- triclinic AgNiO$_{4}$ (space group P$\bar{1}$): r²SCAN+U plasma frequency 2.50 eV, rms Fermi velocity 3.04 ×10⁵ m/s, resistivity times mean free path 24.7 ×10⁻¹⁶ Ω m², lowest plasma frequency 0.64 eV, highest plasma frequency 3.06 eV, resistivity times mean free path along best axis 16.6 ×10⁻¹⁶ Ω m²
- monoclinic Al$_{2}$Ba$_{5}$Si$_{7}$ (space group C2/m): DFT (r2SCAN) plasma frequency 1.34 eV, rms Fermi velocity 2.40 ×10⁵ m/s, resistivity times mean free path 70.8 ×10⁻¹⁶ Ω m², lowest plasma frequency 0.99 eV, highest plasma frequency 1.63 eV, resistivity times mean free path along best axis 54.5 ×10⁻¹⁶ Ω m²